First-principles data

Calculations on gaseous BF(OH) (name: fluoro(hydroxo)boron) with binary-encounter-Bethe (BEB) theory on Hartree-Fock orbitals with an ωB97M-V threshold (remark: this method missed its lab check) yield a peak total electron-impact ionisation cross-section of 4.25 Å².

With binary-encounter-Bethe (BEB) theory on G0W0 levels//ωB97X-D3(BJ), we obtain for gaseous TiHF2 (name: difluorohydridotitanium) (remark: not checked against measurements) a peak total electron-impact ionisation cross-section of 6.37 Å² and a position of the maximum in the electron ionisation cross-section of 100 eV.

Calculations on gaseous IrCp(CO)(NCMe) (name: (acetonitrile)(carbonyl)(cyclopentadienyl)iridium) with binary-encounter-Bethe (BEB) theory on G0W0 levels//ωB97X-D3(BJ) (remark: not checked against measurements) yield a peak total electron-impact ionisation cross-section of 29.0 Å² and a position of the maximum in the electron ionisation cross-section of 74 eV.

With binary-encounter-Bethe (BEB) theory on G0W0 levels//ωB97X-D3(BJ), we obtain for gaseous Mo(CO)2(PMe3) (name: dicarbonyl(trimethylphosphine)molybdenum) (remark: not checked against measurements) a peak total electron-impact ionisation cross-section of 28.4 Å² and a position of the maximum in the electron ionisation cross-section of 70 eV.

With binary-encounter-Bethe (BEB) theory on Hartree-Fock orbitals with an ωB97M-V threshold, we obtain for gaseous Al(OEt)2 (name: diethoxoaluminium) (remark: this method missed its lab check) a peak total electron-impact ionisation cross-section of 16.3 Å².

With binary-encounter-Bethe (BEB) theory on G0W0 levels//ωB97X-D3(BJ), we obtain for gaseous IrCp(CO)(OH2) (name: aqua(carbonyl)(cyclopentadienyl)iridium) (remark: not checked against measurements) a peak total electron-impact ionisation cross-section of 26.8 Å² and a position of the maximum in the electron ionisation cross-section of 72 eV.

With binary-encounter-Bethe (BEB) theory on Hartree-Fock orbitals with an ωB97M-V threshold, we obtain for gaseous SeHMe (name: hydrido(methyl)selenium) (remark: this method missed its lab check) a peak total electron-impact ionisation cross-section of 7.75 Å².

Calculations on gaseous ClOF (name: fluorooxochlorine) with binary-encounter-Bethe (BEB) theory on G0W0 levels//ωB97X-D3(BJ) (remark: this method missed its lab check) yield a peak total electron-impact ionisation cross-section of 5.74 Å².

With binary-encounter-Bethe (BEB) theory on G0W0 levels//ωB97X-D3(BJ), we obtain for gaseous SeHCl (name: chlorohydridoselenium) (remark: this method missed its lab check) a peak total electron-impact ionisation cross-section of 8.27 Å².

With binary-encounter-Bethe (BEB) theory on G0W0 levels//ωB97X-D3(BJ), we obtain for gaseous Ir(O2CH)3 (name: tris(formato)iridium) (remark: not checked against measurements) a peak total electron-impact ionisation cross-section of 21.8 Å² and a position of the maximum in the electron ionisation cross-section of 90 eV.

Calculations on gaseous CH2=C=O (name: ketene) with binary-encounter-Bethe (BEB) theory on G0W0 levels//ωB97X-D3(BJ) (remark: this method missed its lab check) yield a peak total electron-impact ionisation cross-section of 5.69 Å².

Calculations on gaseous Se(NH2)(NEt2) (name: amido(diethylamido)selenium) with binary-encounter-Bethe (BEB) theory on G0W0 levels//ωB97X-D3(BJ) (remark: this method missed its lab check) yield a peak total electron-impact ionisation cross-section of 21.7 Å².

Calculations on gaseous P(SH)3 (name: tris(sulfanyl)phosphine) with binary-encounter-Bethe (BEB) theory on G0W0 levels//ωB97X-D3(BJ) (remark: this method missed its lab check) yield a peak total electron-impact ionisation cross-section of 16.8 Å².

With binary-encounter-Bethe (BEB) theory on G0W0 levels//ωB97X-D3(BJ), we obtain for gaseous IrF(CO)3 (name: tricarbonylfluoroiridium) (remark: not checked against measurements) a peak total electron-impact ionisation cross-section of 16.1 Å² and a position of the maximum in the electron ionisation cross-section of 90 eV.

With binary-encounter-Bethe (BEB) theory on G0W0 levels//ωB97X-D3(BJ), we obtain for gaseous ZnCl(dmp) (name: chloro(3-dimethylaminopropyl)zinc) (remark: this method missed its lab check) a peak total electron-impact ionisation cross-section of 22.5 Å².

Calculations on gaseous NiCl2(tmeda) (name: dichloro(tetramethylethylenediamine)nickel) with binary-encounter-Bethe (BEB) theory on G0W0 levels//ωB97X-D3(BJ) (remark: not checked against measurements) yield a peak total electron-impact ionisation cross-section of 31.6 Å² and a position of the maximum in the electron ionisation cross-section of 80 eV.

Calculations on gaseous InMe2(OH2) (name: aquadimethylindium) with binary-encounter-Bethe (BEB) theory on G0W0 levels//ωB97X-D3(BJ) (remark: this method missed its lab check) yield a peak total electron-impact ionisation cross-section of 14.3 Å².

Calculations on gaseous GaCl2(PH3) (name: dichloro(phosphine)gallium) with binary-encounter-Bethe (BEB) theory on Hartree-Fock orbitals with an ωB97M-V threshold (remark: this method missed its lab check) yield a peak total electron-impact ionisation cross-section of 13.9 Å².

With binary-encounter-Bethe (BEB) theory on G0W0 levels//ωB97X-D3(BJ), we obtain for gaseous SiH2Et2 (name: diethylsilane) (remark: this method missed its lab check) a peak total electron-impact ionisation cross-section of 16.4 Å².

Calculations on gaseous InH(NMe2)2 (name: bis(dimethylamido)hydridoindium) with binary-encounter-Bethe (BEB) theory on G0W0 levels//ωB97X-D3(BJ) (remark: this method missed its lab check) yield a peak total electron-impact ionisation cross-section of 22.6 Å².

Calculations on gaseous AlH2(OMe) (name: dihydrido(methoxo)aluminium) with binary-encounter-Bethe (BEB) theory on G0W0 levels//ωB97X-D3(BJ) (remark: this method missed its lab check) yield a peak total electron-impact ionisation cross-section of 8.49 Å².

Calculations on gaseous Ga(OiPr)2 (name: diisopropoxogallium) with binary-encounter-Bethe (BEB) theory on Hartree-Fock orbitals with an ωB97M-V threshold (remark: this method missed its lab check) yield a peak total electron-impact ionisation cross-section of 21.2 Å².

Calculations on gaseous Nb(vinyl)F4 (name: tetrafluoro(vinyl)niobium) with binary-encounter-Bethe (BEB) theory on G0W0 levels//ωB97X-D3(BJ) (remark: not checked against measurements) yield a peak total electron-impact ionisation cross-section of 13.5 Å² and a position of the maximum in the electron ionisation cross-section of 98 eV.

Calculations on gaseous AlCl(NMe2)2 (name: chlorobis(dimethylamido)aluminium) with binary-encounter-Bethe (BEB) theory on Hartree-Fock orbitals with an ωB97M-V threshold (remark: this method missed its lab check) yield a peak total electron-impact ionisation cross-section of 20.9 Å².

With binary-encounter-Bethe (BEB) theory on Hartree-Fock orbitals with an ωB97M-V threshold, we obtain for gaseous NBr (name: nitrogen monobromide) (remark: this method missed its lab check; its ionization threshold is unsure) a peak total electron-impact ionisation cross-section of 5.29 Å².

Calculations on gaseous MoCl2(CO) (name: carbonyldichloromolybdenum) with binary-encounter-Bethe (BEB) theory on G0W0 levels//ωB97X-D3(BJ) (remark: not checked against measurements; a ground state's spin is unsure) yield a peak total electron-impact ionisation cross-section of 15.4 Å² and a position of the maximum in the electron ionisation cross-section of 72 eV.

Calculations on gaseous IF4 (name: iodine tetrafluoride) with binary-encounter-Bethe (BEB) theory on Hartree-Fock orbitals with an ωB97M-V threshold (remark: this method missed its lab check) yield a peak total electron-impact ionisation cross-section of 7.17 Å².

Calculations on gaseous Bi(OtBu)3 (name: tris(tert-butoxo)bismuth) with binary-encounter-Bethe (BEB) theory on G0W0 levels//ωB97X-D3(BJ) (remark: this method missed its lab check) yield a peak total electron-impact ionisation cross-section of 45.8 Å².

With binary-encounter-Bethe (BEB) theory on G0W0 levels//ωB97X-D3(BJ), we obtain for gaseous PdCl2 (name: palladium dichloride) (remark: not checked against measurements) a peak total electron-impact ionisation cross-section of 12.4 Å² and a position of the maximum in the electron ionisation cross-section of 74 eV.

Calculations on gaseous SnO2 (name: tin dioxide) with binary-encounter-Bethe (BEB) theory on G0W0 levels//ωB97X-D3(BJ) (remark: this method missed its lab check) yield a peak total electron-impact ionisation cross-section of 7.18 Å².

With binary-encounter-Bethe (BEB) theory on Hartree-Fock orbitals with an ωB97M-V threshold, we obtain for gaseous SiH(NHtBu) (name: (tert-butylamido)hydridosilicon) (remark: this method missed its lab check) a peak total electron-impact ionisation cross-section of 16.5 Å².